DFT results

DFT (LDA) run on Ni3S2 in R32 finished: average DOS within approximately ±0.2 eV of the Fermi level = 0.361 states/eV per atom
DFT (LDA) run on Mo₄Cu₃Pt intermetallic in #35 finished: average DOS within approximately ±0.2 eV of the Fermi level = 0.688 states/eV per atom
WC run on CaTaN₂ (calcium tantalum nitride) in #166 finished: average DOS within approximately ±0.2 eV of the Fermi level = 0.318 states/eV per atom, mean carrier speed at the Fermi energy = 6.006 10⁵ m/s
rSCAN run on Hf₂Si (hafnium silicide) in #194 finished: average DOS within approximately ±0.2 eV of the Fermi level = 0.360 states/eV per atom
rev-vdW-DF2 run on AsBaF in #63, (001) plane strained biaxially by +2% (remark: doubtful) finished: average DOS within approximately ±0.2 eV of the Fermi level = 0.182 states/eV per atom
DFT (LDA) run on zinc-blende Sn₀.₅Ge₀.₅, (110) plane strained biaxially by -0.75% finished: average DOS within approximately ±0.2 eV of the Fermi level = 0.039 states/eV per atom, energy difference ΔE with respect to the unstrained lattice = 1.156 meV atom⁻¹, ⟨σ∥⟩ (tension positive) = -0.878 GPa
DFT (r2SCAN) run on Ti₂Ta₅Mo intermetallic in #139 finished: average DOS within approximately ±0.2 eV of the Fermi level = 1.459 states/eV per atom
DFT (LDA) run on HfTiZrSn intermetallic in #99 finished: average DOS within approximately ±0.2 eV of the Fermi level = 1.392 states/eV per atom, mean carrier speed at the Fermi energy = 2.245 10⁵ m/s
DFT (LDA) run on Hf₂OS in #194 finished: average DOS within approximately ±0.2 eV of the Fermi level = 0.347 states/eV per atom
DFT (r2SCAN) run on Ta₃RuN₄ (tantalum ruthenium nitride) in #164, using the Mo₃RuN₄ cell parameters finished: average DOS within approximately ±0.2 eV of the Fermi level = 0.469 states/eV per atom
hybrid DFT (HSE06) run on rhombohedral Sb, (101̄0) plane strained biaxially by -1.5% finished: average DOS within approximately ±0.2 eV of the Fermi level = 0.051 states/eV per atom, energy difference ΔE with respect to the unstrained lattice = 2.722 meV atom⁻¹, ⟨σ∥⟩ (tension positive) = -0.884 GPa
DFT (PBEsol) run on Bi₄GeSnZn₂ in #82 finished: average DOS within approximately ±0.2 eV of the Fermi level = 0.122 states/eV per atom
SOGGA run on ZrSnSe4 in P2/m finished: average DOS within approximately ±0.2 eV of the Fermi level = 0.266 states/eV per atom
HSEsol run on Ta3Te in Pm-3n finished: average DOS within approximately ±0.2 eV of the Fermi level = 0.426 states/eV per atom
rev-vdW-DF2 run on TaWMo₄ intermetallic in #65, (010) plane strained biaxially by -3% finished: average DOS within approximately ±0.2 eV of the Fermi level = 0.481 states/eV per atom, energy difference ΔE with respect to the unstrained lattice = 49.34 meV atom⁻¹, ⟨σ∥⟩ (tension positive) = -16.95 GPa
MGGAC run on Co₂PdSn₄ intermetallic in #166, +2.25% (0001) biaxial strain, out-of-plane dimension fixed finished: average DOS within approximately ±0.2 eV of the Fermi level = 0.614 states/eV per atom
DFT (LDA) run on MgY₂ScC (magnesium yttrium scandium carbide) in #123 finished: average DOS within approximately ±0.2 eV of the Fermi level = 1.022 states/eV per atom
DFT (PBEsol) run on CdNiSnSe₄ (cadmium nickel tin selenide) in #82 (remark: not the ground state) finished: average DOS within approximately ±0.2 eV of the Fermi level = 0.671 states/eV per atom, spin polarization near EF = -49.32 %, largest atomic spin magnetic moment = 0.979 μ_B
BLYP run on La₂NiZnSi₂ (lanthanum nickel zinc silicide) in #25 finished: average DOS within approximately ±0.2 eV of the Fermi level = 0.737 states/eV per atom
AM05 run on W₇Ir intermetallic in #12 finished: average DOS within approximately ±0.2 eV of the Fermi level = 0.727 states/eV per atom
hybrid DFT (HSE06) run on W₂CoCu intermetallic in #25, using the W₂CoPt cell parameters finished: average DOS within approximately ±0.2 eV of the Fermi level = 0.525 states/eV per atom, mean carrier speed at the Fermi energy = 4.894 10⁵ m/s
DFT (PBEsol) run on rock-salt CTa in #225, +1.5% [111] uniaxial strain finished: average DOS within approximately ±0.2 eV of the Fermi level = 0.311 states/eV per atom, mean carrier speed at the Fermi energy = 9.504 10⁵ m/s, energy difference ΔE with respect to the unstrained lattice = 3.237 meV atom⁻¹, applied uniaxial stress (σ > 0 for tension) = 6.546 GPa
DFT (r2SCAN) run on Mo₂C (molybdenum carbide) in #58 finished: average DOS within approximately ±0.2 eV of the Fermi level = 0.551 states/eV per atom, direction-averaged Drude plasma frequency = 6.117 eV, ρ0λ averaged over transport directions = 7.654 10⁻¹⁶ Ω m²
r2SCAN+D3(BJ) run on BaPtZn intermetallic in #194, +1% [112̄0] uniaxial strain finished: average DOS within approximately ±0.2 eV of the Fermi level = 0.419 states/eV per atom, energy difference ΔE with respect to the unstrained lattice = 0.347 meV atom⁻¹, applied uniaxial stress (σ > 0 for tension) = 0.469 GPa